First-principles data

Task: estimate the PBEsol result for ordered WS1.25Se0.75 [Pm] (Pm ordered phase, 40% dissimilar pairs) (remark: doubtful: it includes the strain energy of another functional's geometry).
Answer: configurational energy relative to the ordered Pm structure containing 45% unlike pairs 2.241 meV atom⁻¹